Calculated properties

KMgRhCl₆ (No. 149) by DFT (r2SCAN) → volumetric mass density 2.625 g/cm3, avg. NN distance rNN 2.458 angstrom, lattice parameter a 6.279 angstrom, unit-cell parameter c 7.022 angstrom, average nearest-neighbor distance at the 6-coordinate K site 3.133 angstrom
Ag₂Zn₃ (No. 166) by DFT (r2SCAN) → volumetric mass density 8.973 g/cm3, avg. NN distance rNN 2.668 angstrom, lattice parameter a 4.410 angstrom, unit-cell parameter c 13.58 angstrom, average nearest-neighbor distance at the 14-coordinate Ag site 2.884 angstrom
Hf2TiSe4S2 (C2/m) by r2SCAN+D3(BJ) → volumetric mass density 6.221 g/cm3, avg. NN distance rNN 2.536 angstrom, lattice parameter a 13.53 angstrom, lattice parameter b 3.647 angstrom, unit-cell parameter c 8.887 angstrom, conventional unit-cell parameter β 107.2 °
Hf₂CTe (No. 166) by DFT (r2SCAN) → volumetric mass density 11.57 g/cm3, avg. NN distance rNN 2.491 angstrom, lattice parameter a 3.531 angstrom, unit-cell parameter c 19.80 angstrom, average nearest-neighbor distance at the 6-coordinate Te site 2.980 angstrom
Al₅NAs₄ (No. 44) by DFT (r2SCAN) → volumetric mass density 3.771 g/cm3, avg. NN distance rNN 2.238 angstrom, lattice parameter a 3.827 angstrom, lattice parameter b 19.39 angstrom, unit-cell parameter c 5.325 angstrom, mean nearest-neighbour (NN) separation for aluminum 2.159 angstrom
BiRhCl₆ (No. 5) by r2SCAN+D3(BJ) → volumetric mass density 4.086 g/cm3, avg. NN distance rNN 2.401 angstrom, lattice parameter a 6.510 angstrom, lattice parameter b 11.31 angstrom, unit-cell parameter c 6.186 angstrom, conventional unit-cell parameter β 110.6 °
CuInSe₂ (No. 156) by DFT (r2SCAN) → volumetric mass density 5.676 g/cm3, avg. NN distance rNN 2.469 angstrom, lattice parameter a 4.097 angstrom, unit-cell parameter c 6.770 angstrom, shortest interatomic distance involving Cu 2.411 angstrom [measured: CuInSe2 (I-42d): density = 5.75 g/cm³]
MgCdRh₂N₂ (No. 123) by DFT (PBEsol) → volumetric mass density 7.683 g/cm3, avg. NN distance rNN 2.029 angstrom, lattice parameter a 4.597 angstrom, unit-cell parameter c 3.789 angstrom, average nearest-neighbor distance at the 4-coordinate Cd site 2.299 angstrom
TaCo₂Al (No. 225), under biaxial strain of -0.75% in the (001) plane by DFT (r2SCAN) → volumetric mass density 10.51 g/cm3, avg. NN distance rNN 2.557 angstrom, minimum first-shell coordination distance d_min of Ta 2.557 angstrom, longest center-to-vertex distance in the Ta coordination polyhedron 2.557 angstrom, strain component in the direction normal to (001) 0.721 %
AcLaTl₂S₄ (No. 10) by hybrid DFT (HSE06) → volumetric mass density 6.146 g/cm3, avg. NN distance rNN 3.024 angstrom, lattice parameter a 7.534 angstrom, lattice parameter b 4.348 angstrom, unit-cell parameter c 7.858 angstrom, conventional unit-cell parameter β 108.6 °
TlIn4IBr4 (Imm2) by DFT (PBEsol) → volumetric mass density 5.197 g/cm3, avg. NN distance rNN 3.250 angstrom, lattice parameter a 4.649 angstrom, lattice parameter b 6.590 angstrom, unit-cell parameter c 23.16 angstrom, mean interatomic distance between iodine and its 6 nearest neighbouring atoms 3.363 angstrom
RbCsAg₃AuP₂ (No. 8) by DFT (r2SCAN) → volumetric mass density 5.152 g/cm3, avg. NN distance rNN 2.702 angstrom, lattice parameter a 15.84 angstrom, lattice parameter b 5.826 angstrom, unit-cell parameter c 5.953 angstrom, conventional unit-cell parameter β 110.0 °
L12 CrPt3 (Pm-3m), +1.5% biaxial strain in the (001) plane by DFT (r2SCAN) → volumetric mass density 17.67 g/cm3, avg. NN distance rNN 2.752 angstrom, minimum first-shell coordination distance d_min of Cr 2.752 angstrom, longest center-to-vertex distance in the Cr coordination polyhedron 2.796 angstrom, strain component in the direction normal to (001) -1.720 %
WIrCu (No. 129) by DFT (r2SCAN) → volumetric mass density 17.47 g/cm3, avg. NN distance rNN 2.594 angstrom, lattice parameter a 2.776 angstrom, unit-cell parameter c 10.84 angstrom, average nearest-neighbor distance at the 12-coordinate W site 2.794 angstrom
MgRh₂AgB (No. 123) by DFT (r2SCAN) → volumetric mass density 8.136 g/cm3, avg. NN distance rNN 2.233 angstrom, lattice parameter a 4.100 angstrom, unit-cell parameter c 4.234 angstrom, average nearest-neighbor distance at the 2-coordinate Ag site 2.117 angstrom
VCr₂Rh₉ (No. 164) by DFT (r2SCAN) → volumetric mass density 11.07 g/cm3, avg. NN distance rNN 2.657 angstrom, lattice parameter a 5.348 angstrom, unit-cell parameter c 6.547 angstrom, average nearest-neighbor distance at the 12-coordinate V site 2.665 angstrom